Calculated properties

Crystal & Symmetry & System & Functional & Result \\
\hline
Pt3Y4 & P4/mmm & - & r²SCAN & share of sunlight that a flat surface absorbs 39 %; plasmonic quality −ε1/ε2 at 633 nm 0.86; reflectance at 633 nm 64 %; transmittance of daylight through a film 10 nm thick 47 % \\
HgMg2Sr2 & I4/mmm & - & r²SCAN & share of sunlight that a flat surface absorbs 26 %; plasmonic quality −ε1/ε2 at 633 nm 1.32; reflectance at 633 nm 74 %; transmittance of daylight through a film 10 nm thick 38 %; contrast of the reflectance between polarisations at 633 nm 8 points; ratio of the second-greatest to the greatest of the three principal plasma energies 1 \\
BaCuIn6 & P4/mmm & - & r²SCAN & share of sunlight that a flat surface absorbs 33 %; plasmonic quality −ε1/ε2 at 633 nm 0.21; reflectance at 633 nm 63 %; transmittance of daylight through a film 10 nm thick 18 % \\
Na11Li2Bi & P4/mmm & - & r²SCAN & share of sunlight that a flat surface absorbs 12 %; plasmonic quality −ε1/ε2 at 555 nm 3.27; reflectance at 555 nm 82 %; transmittance of daylight through a film 10 nm thick 71 %; contrast of the reflectance between polarisations at 555 nm 3 points; ratio of the second-greatest to the greatest of the three principal plasma energies 1 \\
Pd3Pb & Pm-3m & - & r²SCAN & share of sunlight that a flat surface absorbs 34 %; plasmonic quality −ε1/ε2 at 633 nm 0.43; reflectance at 633 nm 71 %; transmittance of daylight through a film 10 nm thick 14 %; contrast of the reflectance between polarisations at 633 nm 0 points; ratio of the second-greatest to the greatest of the three principal plasma energies 1 \\
GaRhTi & F-43m & - & r²SCAN & share of sunlight that a flat surface absorbs 47 %; plasmonic quality −ε1/ε2 at 633 nm 0.00; reflectance at 633 nm 56 %; transmittance of daylight through a film 10 nm thick 22 %; contrast of the reflectance between polarisations at 633 nm 0 points; mean ε2 of the transitions between bands from 800 to 2500 nm 24.9 \\
YRh6Ge4 & P-6m2 & - & r²SCAN & share of sunlight that a flat surface absorbs 45 %; plasmonic quality −ε1/ε2 at 633 nm 0.00; reflectance at 633 nm 55 %; transmittance of daylight through a film 10 nm thick 23 %; contrast of the reflectance between polarisations at 633 nm 1 points; mean ε2 of the transitions between bands from 800 to 2500 nm 35.8 \\
BiPtLi2 & F-43m & - & r²SCAN & share of sunlight that a flat surface absorbs 46 %; plasmonic quality −ε1/ε2 at 633 nm 0.22; reflectance at 633 nm 36 %; transmittance of daylight through a film 10 nm thick 57 %; contrast of the reflectance between polarisations at 633 nm 0 points; mean ε2 of the transitions between bands from 800 to 2500 nm 8.2 \\
Pb5Tl2Zr2C & P-3m1 & - & r²SCAN & share of sunlight that a flat surface absorbs 28 %; plasmonic quality −ε1/ε2 at 532 nm 0.45; reflectance at 532 nm 67 %; transmittance of daylight through a film 10 nm thick 15 % \\
Mg2SbN & P63/mmc & - & r²SCAN+rVV10 & share of sunlight that a flat surface absorbs 41 %; plasmonic quality −ε1/ε2 at 633 nm 0.04; reflectance at 633 nm 48 %; transmittance of daylight through a film 10 nm thick 53 %; contrast of the reflectance between polarisations at 633 nm 31 points; ratio of the second-greatest to the greatest of the three principal plasma energies 1 \\
PtMg2Ge & P63/mmc & - & r²SCAN & share of sunlight that a flat surface absorbs 49 %; plasmonic quality −ε1/ε2 at 633 nm 0.00; reflectance at 633 nm 53 %; transmittance of daylight through a film 10 nm thick 24 % \\
TiCuKTe3 & Cmcm & wavelength: 633, thickness: 10 & r²SCAN+rVV10 & share of sunlight that a flat surface absorbs 63 %; transmittance of daylight through a film 10 nm thick 61 %; width of the hyperbolic range of photon energy 0.00 eV; contrast of the reflectance between polarisations at 633 nm 30 points \\
LiInGa & Cmcm & - & r²SCAN & share of sunlight that a flat surface absorbs 23 %; plasmonic quality −ε1/ε2 at 250 nm 2.50; reflectance at 250 nm 78 %; transmittance of daylight through a film 10 nm thick 14 % \\
Rh6MgP4 & P-6m2 & wavelength: 633, thickness: 10 & r²SCAN & share of sunlight that a flat surface absorbs 49 %; share of daylight that a film 10 nm thick passes 26 %; width of the hyperbolic range of photon energy 0.00 eV \\
Tl5Ca2Sb & P4/mmm & - & r²SCAN & share of sunlight that a flat surface absorbs 21 %; plasmonic quality −ε1/ε2 at 532 nm 1.33; reflectance at 532 nm 74 %; transmittance of daylight through a film 10 nm thick 27 %; contrast of the reflectance between polarisations at 532 nm 7 points; ratio of the second-greatest to the greatest of the three principal plasma energies 0.96 \\
LiLaSn2 & Cmcm & - & r²SCAN & share of sunlight that a flat surface absorbs 46 %; plasmonic quality −ε1/ε2 at 555 nm 0.00; reflectance at 555 nm 47 %; transmittance of daylight through a film 10 nm thick 27 %; contrast of the reflectance between polarisations at 555 nm 7 points; ratio of the second-greatest to the greatest of the three principal plasma energies 0.96 \\